Calculated properties

Calculations on In5GaSe6 [Cm] with DFT (LDA) yield a volume of 27.1 Å³/atom.